Computed values

- interstitial O near the a-La2O3/a-SiO2 interface, interface 1, depth 1.8 Å (a-La2O3), coordinated by 4 La at charge +2 and by 4 La at charge -2, E_F = a-La2O3 VBM, O2 reference molecules: DFT (r2SCAN) (remark: one site in one model; includes a wider rearrangement of the stack; the defect moves or rebonds away from this site; not converged with the cell's size; not checked against measurements) ΔH_f (q = -1) 0.83 eV, ΔH_f (q = -2) 1.39 eV
- CHCHCCCHCHC adsorbed on Ir(100): optB88-vdW//rev-vdW-DF2 (remark: the same calculation in rev-vdW-DF2 missed its lab check) formation energy ΔE_f with respect to gaseous CH4 and H2 6.02 eV
- SiH3 adsorbed on the Rh(211) surface with 1.7 preadsorbed acetylacetonate ligands per nm², 1.78 nm² cell, acac: acetylacetonate: optB88-vdW//rev-vdW-DF2 (remark: the same calculation in rev-vdW-DF2 missed its lab check on clean surfaces; an adsorbed state may be short-lived) formation energy ΔE_f with respect to gaseous SiH4 and H2 -2.00 eV